First-principles data

transition-state theory on optB88-vdW//r2SCAN+rVV10 predicts that the reaction Ru(tmm)(CO)3 → Ru(tmm)(CO)2* + CO* (Ru(tmm)(CO)3 = tricarbonyl(trimethylenemethane)ruthenium) at a full inhibitor layer of aniline (bound by aniline → C6H6N* + H*; 2.7 per nm²) on bare (010) surface plane of NiSi (Pnma indexing, shortest cell edge along b) (in-plane cell area 1.13 nm², pressure of the gas 10 Pa) (remark: not checked against measurements; from a constrained structure, not a true saddle; the product can fall back, so it assumes a further step that takes 1 s; the slab has a lower form; with estimated vibrations) has a log10 of the site-normalized net reaction rate in s⁻¹ at 150 °C, with competing channels neglected of -19.5, a log10 of the site-normalized net reaction rate in s⁻¹ at 250 °C, with competing channels neglected of -18.8 and a log10 of the site-normalized net reaction rate in s⁻¹ at 350 °C, with competing channels neglected of -18.3.

ωB97M-V//PBE0-D3(BJ) predicts that the gas-phase reaction Bi(OtBu)3 + NH3 → Bi(NH2)(OtBu)2 + tBuOH (remark: not checked against measurements; the barrier from the reactants' complex may be much higher) has an enthalpy of activation at 298 K (one step, relative to separated reactants) of 63.6 kJ mol⁻¹, an activation Gibbs energy ΔG‡ at 298 K and 1 bar for a single step, with separated reactants as the zero of energy of 114 kJ mol⁻¹, an activation Gibbs energy ΔG‡ at 500 K and 1 bar for a single step, with separated reactants as the zero of energy of 148 kJ mol⁻¹ and an activation Gibbs energy ΔG‡ at 700 K and 1 bar for a single step, with separated reactants as the zero of energy of 181 kJ mol⁻¹.

LAK on r2SCAN geometries predicts that a Zn atom (bonded to 4 O; 2.45 Å from the defect) at interstitial H (charge +1; as a hydroxyl; nearest metals Zn at 2.5 Å, Zn at 2.5 Å, In at 2.6 Å, Zn at 2.7 Å and Ga at 3.1 Å) in amorphous InGaZnO4 (remark: such values missed their lab check; a learned potential made the glass; includes a lasting rearrangement of the glass; the sign means little, as η is near 1) has a ⁶⁷Zn quadrupolar coupling constant C_Q of 30.0 MHz.

transition-state theory on r2SCAN+rVV10 predicts that TiCl4 adsorbed on a full inhibitor layer of bis(dimethylamino)dimethylsilane (bound by SiMe2(NMe2)2 + H* → SiC4H12N* + C2H7N; 2.1 per nm²) on amorphous SiO2 with 4.1 OH per nm² (1.45 nm² cell, gas at 10 Pa) (remark: not checked against measurements; one patch of a glass that a learned potential made; the slab has a lower form; with estimated vibrations) has a log₁₀ of the equilibrium fractional surface coverage of the undissociated molecule at 250 °C, reactions excluded of -6.9.

r2SCAN meta-GGA predicts that a $\mathrm{F_{i}}$ center in tantalum mononitride (space group P-62m, No. 189) (most stable position, F coordination: 4 Ta + 6 N) (remark: rough, from a coarse k-mesh) has a relaxation volume of 6.1 Å^3.

r2SCAN+rVV10 predicts that the reaction PhNMe2 → C8H10N* + H* (by C-H scission, with the H going to the surface's N; PhNMe2 = N,N-dimethylaniline) on bare TiN(100) (1.16 nm² cell) (remark: not checked against measurements) has a reaction energy from the separated reactants to the adsorbed products of -0.26 eV.

CCSD(T)//PBE0-D3(BJ) gives the gas-phase reaction BH3(NMe3) → BH3 + NMe3 a bond dissociation enthalpy, ΔH_298 of 156.0 kJ mol⁻¹.

a collision-limit estimate on ωB97M-V//PBE0-D3(BJ) predicts that the gas-phase reaction GaMe2Br → GaMeBr + Me (remark: not checked against measurements) has an upper-bound log10 k(p→∞) at 200 °C, with k in s⁻¹ of -16.0, an upper-bound log10 k(p→∞) at 300 °C, with k in s⁻¹ of -10.0 and an upper-bound log10 k(p→∞) at 400 °C, with k in s⁻¹ of -5.8.

BEEF-vdW on rescaled rev-vdW-DF2 geometries gives S in place of one Co atom 0.9 Å below the Co/Si-terminated CoSi(100) surface (S relaxes off the site) (remark: the same calculation in rev-vdW-DF2 missed its lab check on pure metals; the clean slab may be magnetic; metastable, as the impurity lies lower away from the site) a substitution energy with S referenced to gas-phase H$_2$S minus H$_2$ and Co to ferromagnetic bulk Co of 0.36 eV.

ωB97M-V//ωB97X-D3(BJ) gives the electron-impact fragmentation of InHF gas into the cation InH⁺ and the atomic anion F⁻ (remark: not checked against measurements) an E$_{th}$ (thermochemical, 0 K) of 8.27 eV.

ωB97X-D3(BJ) predicts that the reactant complex (RC) for Si(CH$_3$)$_3$(OCH$_3$) + SiH$_3$OH → Si(CH$_3$)$_3$(OSiH$_3$) + CH$_3$OH in the gas phase (singlet; second reactant: a molecular model of a lone silanol, in its smallest model; surface modeled: silica) has a distance between the H and O atoms that become bonded in the reaction of 1.82 Å and a Mayer bond order (MBO) of the H–O bond created during the reaction of 0.05.

HSE06 hybrid DFT gives polar orthorhombic (Pca21) Hf$_{0.5}$Zr$_{0.5}$O$_2$ with Ge on 6.25% of the cation sites (σ = 0, single SQS configuration, Hf$_{15}$Zr$_{15}$Ge$_2$O$_{64}$) (remark: not checked against measurements; uncertain, as one strain is very soft) a Hill average of the bulk modulus, K$_H$ of 176 GPa and a G$_{VRH}$ of 89 GPa.

r2SCAN+rVV10 with HSE06 band edges gives a $\mathrm{Li_{i}}$ center in trigonal tellurium (remark: a lower state may be missing; this method missed its lab check) a most positive stable charge state of 1 e and a lowest stable charge state of 0.00 e.

r2SCAN-D4//ωB97X-D3(BJ) gives the gas-phase oxidative addition of SiH$_2$Cl$_2$ to Ru(CO)$_3$ to form Ru(SiH$_2$Cl)Cl(CO)$_3$ (remark: the same calculation in ωB97M-V missed its lab check on transition metals' reaction enthalpies) a H(products) − H(reactants) at 298 K of -172.1 kJ mol⁻¹.

HSE06 on r2SCAN geometries gives an In atom (neighbours O at 2.06, 2.15, 2.19, 2.19, 2.33 and 2.60 Å; nearest metal Ga at 3.02 Å; 4.52 Å from the defect) at an O vacancy (charge +1; the missing O was bonded to 3 In and 1 Ga; nearest metals Ga at 1.8 Å, In at 2.4 Å, In at 2.4 Å, In at 2.5 Å and Ga at 3.6 Å) in amorphous phase of In-Ga-Zn-O with 2:1:2 cation stoichiometry (remark: a learned potential made the glass; this form is never the stable one in HSE06) a local s spin magnetization inside the PAW sphere of 0.003 electrons, an on-site p spin magnetisation within the PAW radius of 0.000 electrons and a l = 2 spin population in the atom's PAW augmentation sphere of 0.000 electrons.

transition-state theory with Eckart tunneling on PBE0-D3(BJ)//ωB97X-D3(BJ) predicts that the gas-phase reaction Hf(CH3)2Cp2 + SiH(NH2)3 → HfH(CH3)Cp2 + Si(CH3)(NH2)3 (second reactant: a molecular model of a hydride on nitride; surface modeled: silicon nitride) (remark: not checked against measurements) has a log10(k$_∞$/cm³ molecule⁻¹ s⁻¹) at 100 °C of -26.7, a log10(k$_∞$/cm³ molecule⁻¹ s⁻¹) at 200 °C of -24.7, a log10(k$_∞$/cm³ molecule⁻¹ s⁻¹) at 300 °C of -23.4 and a log10(k$_∞$/cm³ molecule⁻¹ s⁻¹) at 400 °C of -22.5.

rev-vdW-DF2 gives RuF3 adsorbed on Ru(0001) (remark: this method missed its lab check on binding energies; some starts fell apart, so it may be short-lived) a harmonic Gibbs free energy of adsorption at 10 Pa and 200 °C of -3.04 eV, a harmonic Gibbs free energy of adsorption at 10 Pa and 300 °C of -2.74 eV and a harmonic Gibbs free energy of adsorption at 10 Pa and 400 °C of -2.44 eV.

rev-vdW-DF2 predicts that Ni in place of one Pt atom in the top plane of the Pt(111) surface (remark: this method missed its lab check on pure metals) has an E$_{sub}$ (Ni replacing Pt, vs. solid Pt and FM solid Ni) of 0.29 eV.

LC-ωPBE-D3(BJ)/SMD//B3LYP-D4 gives the aqueous-phase hydrolysis of the Si-O linkage by water in the Si(OSiH$_3$)$_2$(OCH$_3$)-OSiH$_3$ cluster representing SiO$_2$ (+3 explicit H2O, pure H2O, associative) (remark: this method missed its lab check) a ΔG(separated reactants → product complex) at 25 °C of 31.4 kJ mol⁻¹.

DD-r2SCAN predicts that a $\mathrm{Co_{Ti}}$ center in anatase titania (space group I4$_1$/amd, No. 141) (most favourable atomic arrangement for each defect charge) (remark: not checked against measurements) has a relaxation volume in charge state -1 with the Fermi level at the valence band maximum of 0.4 Å^3 and an Ω$_{rel}$ for q = -1 with E$_F$ at the conduction-band minimum of 0.6 Å^3.

HSE06 on r2SCAN geometries predicts that an O atom (bonded to 3 In; 3.04 Å from the defect) at interstitial H (charge -1; as a hydroxyl; nearest metals Ga at 2.3 Å, In at 2.4 Å, Ga at 2.6 Å, Zn at 2.6 Å and In at 2.6 Å) in amorphous phase of In-Ga-Zn-O with 1:2:1 cation stoichiometry (remark: such values missed their lab check; a learned potential made the glass; metals trap two of the electrons, and in HSE06 such forms are almost never as stable as charge +1; includes a lasting rearrangement of the glass) has a ¹⁷O quadrupole coupling constant (C_Q) of 5.46 MHz.

HISS gives F on O's site in amorphous In-Zn oxide (In:Zn = 1:3) (at an O site originally bonded to Zn at 1.97 Å, Zn at 1.99 Å, Zn at 2.06 Å, In at 2.22 Å) (remark: a learned potential made the glass; not checked against measurements; one site in one model) an O vacancy filling energy relative to ½F$_2$ (q = 0 empty, q = +1 filled, E$_F$ at the CBM, negative if exothermic) of -5.02 eV and an O vacancy filling energy relative to ½F$_2$ (q = +2 empty, q = +1 filled, E$_F$ at the CBM, negative if exothermic) of -5.14 eV.

r2SCAN with semicore states gives an O atom (bonded to 1 In and 2 Ga at 1.83 to 2.11 Å) in amorphous phase of In-Ga-Zn-O with 1:1:2 cation stoichiometry (quenched sample no. 4, free of defects) (remark: such values missed their lab check; a learned potential made the glass) a ¹⁷O quadrupole coupling constant (C_Q) of 6.16 MHz.

PBEsol on HSE06 geometries gives Sb on Si's site next to Zn on Si's site in diamond cubic Si (space group Fd-3m) (charge 0, spin 1/2, about Cs symmetry, nucleus: Si with 4 Si at 2.36 to 2.37 Å, 3.81 Å from the atom with the most spin, mean of 2 alike) (remark: probably depends on the cell's size; the isotropic part lacks core polarization) an isotropic hyperfine constant a(²⁹Si) of -8.02 MHz and an axial component b of the ²⁹Si hyperfine tensor (A∥ = a + 2b) of -3.40 MHz.

DD-r2SCAN + one-dimensional multiphonon theory with HSE06 coupling gives a $\mathrm{Zn_{Si}}$ center in sinoite (disilicon dinitride oxide) (spin magnetic moments of 3 and 2 μB in charge states +1 and 0, respectively, metastable in charge state 0) (remark: the spin is unsure; from an extrapolated curve; near or past the s-wave limit, so it only shows fast capture; such values missed their lab check badly, and real capture can be far faster) a σ$_p$(T = 300 K) for direct multiphonon capture of a hole at a defect of charge 0 of 1.2e-14 cm².

DD-RSH-CAM gives a $\mathrm{Ta_{Hf}}$ center in o-hafnium dioxide (space group Pca2$_1$, No. 29) a shortest Ta–O separation, defect charge +1 of 1.91 Å, an off-center distance of the Ta dopant, charge state +1 of 0.02 Å, a shortest Ta–O separation, defect charge 0 of 2.01 Å, an off-center distance of the Ta dopant, charge state 0 of 0.03 Å, a shortest Ta–O separation, defect charge -1 of 2.12 Å and an off-center distance of the Ta dopant, charge state -1 of 0.05 Å.

scalar-relativistic ωB97M-V gives a two-atom system of uncharged Tc and Cs in free space (lowest state found, E(AB) − E(A) − E(B)) (remark: not checked against measurements) an interaction potential at an internuclear distance of 1.4 Å of 51.72 eV, an interaction potential at an internuclear distance of 1.5 Å of 33.88 eV, an interaction potential at an internuclear distance of 1.6 Å of 21.87 eV, an interaction potential at an internuclear distance of 1.8 Å of 8.538 eV, an interaction potential at an internuclear distance of 2 Å of 2.905 eV and an interaction potential at an internuclear distance of 2.2 Å of 0.818 eV.

HSE06 hybrid DFT predicts that a $\mathrm{Ga_{Ta}}$ center in B-tantalum(V) oxide (remark: a charge may not be stable) has a zero-phonon line (ZPL) for electron capture at q = -1 of 3.49 eV, a structural relaxation energy after a defect of charge -1 captures an electron of 1.82 eV, a mean phonon energy E$_{ph}$ for capture of an electron by the -1 charge state of 50 meV, a HR factor S, lower limit (e⁻ capture, charge state -1) of 36.5, a classical electron capture barrier for charge state -1 of 0.38 eV and an emission peak energy for radiative electron capture in charge state -1 of 1.66 eV.

PBEsol on HSE06 geometries predicts that the model's 7 O atoms bonded to one In, one Si and one Zn in the amorphous SiO2 in a stack of model 2 of an amorphous SiO$_2$ film on amorphous InGaZnO$_4$ (remark: atoms' shifts narrowly missed their lab check; one small model of the interface; includes this model's interface dipole) has an average initial-state O 1s core-level shift relative to the mean binding energy inside the amorphous InGaZnO$_4$ of -0.01 eV, a lowest initial-state shift ΔE$_B$ of the O 1s level relative to its mean in the interior of the amorphous InGaZnO$_4$ of -0.50 eV and a maximum initial-state O 1s binding energy minus the corresponding average inside the amorphous InGaZnO$_4$ of 0.41 eV.

r2SCAN meta-GGA predicts that a nearest-neighbor $\mathrm{N_{As}}$–$\mathrm{V_{As}}$ pair in gallium(III) arsenide (defect charge of -1) (remark: such values missed their lab check; one k-point can split like atoms by about 0.3 eV) has an As 3d binding energy shift relative to defect-free bulk in the initial-state approximation (single atom 3.1 Å from the defect centre) of -0.12 eV, an As 3d binding energy shift relative to defect-free bulk in the initial-state approximation (single atom 3.2 Å from the defect centre) of -0.18 eV, a mean initial-state As 3d binding energy shift of 2 atoms at 3.4 Å from the defect centre, relative to the pristine crystal of -0.33 eV, an As 3d binding energy shift relative to defect-free bulk in the initial-state approximation (single atom 4.4 Å from the defect centre) of -0.21 eV, an As 3d binding energy shift relative to defect-free bulk in the initial-state approximation (single atom 4.5 Å from the defect centre) of -0.33 eV and an As 3d binding energy shift relative to defect-free bulk in the initial-state approximation (single atom 4.9 Å from the defect centre) of -0.23 eV.

r2SCAN+rVV10//rev-vdW-DF2 predicts that the reaction 3 Rh(CH2CHCH2)(CO)2(g) + 4/3 Si3H8(g) → Rh3Si4(s) + 3 CH3CHCH2(g) + 6 CO(g) + 23/6 H2(g) (remark: this method missed its lab check, putting depositions too far uphill) has a ZPE-uncorrected reaction energy (electronic energies only) of -4.05 eV, a ΔG at 200 °C with each gas at 1 bar of -9.16 eV, a ΔG at 300 °C with each gas at 1 bar of -10.16 eV and a ΔG at 400 °C with each gas at 1 bar of -11.16 eV.

HSE06 hybrid DFT gives a nearest-neighbor $\mathrm{C_{O}}$–$\mathrm{V_{O}}$ pair in c-indium sesquioxide (charge +1, spin 1/2, about C1 symmetry, nucleus: In with 5 O at 2.18 to 2.26 Å and 1 C at 2.21 Å, 2.21 Å from the atom with the most spin) (remark: this charge is never the stable one; the isotropic part lacks core polarization) a smallest-magnitude principal value of the ¹¹⁵In hyperfine tensor of -60.2 MHz, an A(¹¹⁵In) principal value (second largest in magnitude) of -82.9 MHz and a largest-magnitude principal value of the ¹¹⁵In hyperfine tensor of -84.4 MHz.